Calculated properties

Crystal	Space group	System	Functional	Remark	Enthalpy of formation [eV/atom]
CaMgO$_{2}$S$_{2}$Zn$_{2}$	P3m1	2/2 superlattice	LAK	doubtful: it includes the strain energy of another functional's geometry	-1.9
GeNbO$_{4}$	P-42$_{1}$m	2/2 superlattice	GGA-PBEsol	-	-2.1
beta-CuCNS	R3m	-	HSE	-	0.1
Al$_{2}$HfNi$_{2}$Pd$_{2}$Ti	Pmn2$_{1}$	2/2 superlattice	MACE-MPA-0 (machine-learned potential)	doubtful: it relaxed to a cell whose proportions differ from the given one's by over 8%	-0.7